Calculations on Sm₄MgGa₆Al₆ (#229) with r²SCAN, quasi-harmonic to first order yield an α_V/3 at 300 K (r2SCAN) of 15.2 ppm/K, a r2SCAN average linear TEC in the range 300–1000 K of 16.0 ppm/K, a r2SCAN Grüneisen parameter γ at 300 K of 1.67 and an α_V B_T (300 K, r²SCAN) of 3.28 MPa/K.

With r²SCAN with the coupling to phonons, we obtain for Si₂B (#141) (spin-orbit: if heavy) a r2SCAN electronic specific heat coefficient γ, including any spin-orbit correction of 2.18 mJ/(mol K²).

With r²SCAN, we obtain for La2YCu2O4Se2 (I4/mmm) a mass per unit volume of 6.15 g cm⁻³, an E_compound − E_competing phases of 71 meV atom⁻¹, a cohesive energy of 5.79 eV atom⁻¹ and a density of states at the Fermi level of 0.39 per eV per atom.

Calculations on LiZrTe₂ (#164) with r²SCAN+D4 yield a shear modulus of 31 GPa and an E of 76 GPa.

With r²SCAN, we obtain for the (01-15) surface of Y2IrAlH12 (R3m) (remark: may be polar) an E_surf of 0.69 J m-2.

Calculations on Hf₂Zr₂C₃Cl₂ (#166) with r²SCAN+D4 yield a mass per unit volume of 7.59 g cm⁻³, an E_compound − E_competing phases of 22 meV atom⁻¹ and a density of states at the Fermi level of 0.17 per eV per atom.

With r²SCAN+rVV10, we obtain for ZnGe₄P₂ (#141) a shear modulus of 53 GPa and an E of 130 GPa.

With r²SCAN+rVV10 with independent particles and HSE06's gap, at long wavelengths, we obtain for LiGa₂AlTe₃ (#13) a Δn(ω→0) in the IPA of 0.177 and an index of refraction n(λ → ∞) at the independent-particle level of 2.93.